Simulation summary

Fe3 Ni2 Pt1 (Cmmm) | r²SCAN | wavenumber of the lowest-lying optical phonon at the Brillouin zone centre (negative if imaginary): 126.0 1/cm
As4 Ga1 In4 Sb1 (I-4m2), (001)-plane biaxial strain: +0.75% | r²SCAN | wavenumber of the lowest-lying optical phonon at the Brillouin zone centre (negative if imaginary): 37.83 1/cm
Br1 S2 Sb2 Sc1 Se2 (C2/m), uniaxially strained by +2% along [010] | rVV10 | wavenumber of the lowest-lying optical phonon at the Brillouin zone centre (negative if imaginary): 44.74 1/cm
YSi2 (P6/mmm), +1.2% uniaxial strain along [1-100] | SevenNet-0 (machine-learned potential) | wavenumber of the lowest-lying optical phonon at the Brillouin zone centre (negative if imaginary): -53.57 1/cm
Ba1 In2 (Imma) | HSE06 | wavenumber of the lowest-lying optical phonon at the Brillouin zone centre (negative if imaginary): 62.48 1/cm
CdMgSSe (Cm) | HSE06 | wavenumber of the lowest-lying optical phonon at the Brillouin zone centre (negative if imaginary): 40.70 1/cm
Ca1 F6 Mn1 (R-3), uniaxially strained by -3% along [0001] | HISS | wavenumber of the lowest-lying optical phonon at the Brillouin zone centre (negative if imaginary): 41.64 1/cm
Ca2RuZnO6 (I4/m), on the lattice of Sr2RuZnO6 | GGA-PBEsol | wavenumber of the lowest-lying optical phonon at the Brillouin zone centre (negative if imaginary): -142.7 1/cm